Calculated properties

crystal & system & functional & remark & result \\
\hline
a free-standing (110) film of 10 cation layers cut from rock salt (Fm-3m) MgO & 2×2 cell, with 1 H2O taken up on each face per 50 Å² cell & r2SCAN+rVV10 & not checked against measurements & mean surface M–(μ_4-O) bond distance 2.02 angstrom; average Bader charge of 4-fold coordinated surface O -1.63 e; ⟨M–OH⟩ bond length for surface OH shared by 2 metal centers 1.99 angstrom; average Bader charge of surface OH bonded to 2 cations -0.83 e; ⟨M–OH⟩ bond length for surface OH shared by 3 metal centers 2.08 angstrom; average Bader charge of surface OH bonded to 3 cations -0.87 e \\
the reaction Mo(CH3)Cl2* → Mo(CH3)Cl* + Cl* on Mo(110) & - & rev-vdW-DF2 & this method puts whole depositions too far uphill & ΔE_rxn (species adsorbed separately) -0.82 eV \\
isolated neutral Tc–Hg atom pair & putative electronic ground state & scalar-relativistic r2SCAN & - & excitation energy from the lowest to the next electron configuration found at 0.9 Å 0.28 eV; excitation energy from the lowest to the next electron configuration found at 1 Å 0.50 eV; excitation energy from the lowest to the next electron configuration found at 1.1 Å 0.73 eV; excitation energy from the lowest to the next electron configuration found at 1.2 Å 0.84 eV; excitation energy from the lowest to the next electron configuration found at 1.3 Å 0.70 eV; excitation energy from the lowest to the next electron configuration found at 1.4 Å 0.48 eV \\
hydroxylated monoclinic ZrO2 (-111) surface with a bridging OH density of 4.5 nm⁻² & reaction [C5H7O2]* + Hf(NMe2)4 → NMe2* + [C5H7O2]Hf(NMe2)3* (Hf(NMe2)4 = tetrakis(dimethylamido)hafnium) at a full inhibitor layer of acetylacetone (enol) (bound by Hacac + OH* → C5H7O2* + H2O; 3.0 per nm²), less one molecule per cell,, in-plane cell area 1.33 nm², pressure of the gas 10 Pa & transition-state theory on r2SCAN+rVV10 & not checked against measurements; from a constrained structure, not a true saddle; the constraint may raise the top; the reference layer relaxed to a lower form; the top lies beyond the product, and no barrier on the way was located; with estimated vibrations & log10 of the prefactor of the reaction from the adsorbed state in s⁻¹ at 250 °C 7.1 \\